First-principles data

At the r²SCAN level, orthorhombic lanthanum yttrium oxide LaYO3 [#73] shows an incompressibility of 133 GPa.
According to r²SCAN, hexagonal intermetallic Ba2Ca3InAl5 [#187] has an incompressibility of 37 GPa.
At the r²SCAN level, tetragonal intermetallic Ti4PdBi2 [#140] shows an incompressibility of 84 GPa.
At the r²SCAN level, Cu3ZnW4O16 [P1] shows an incompressibility of 123 GPa.